First-principles data

Task: estimate the HSE06 hybrid DFT result for Zn2SiO4-III (Pnma) (+3% shear strain between [001] and [010]).
Answer: mean NN distance 1.725 Å, distance from oxygen to the closest atom in its first coordination shell 1.627 Å and longest O bond length in the first coordination shell 1.633 Å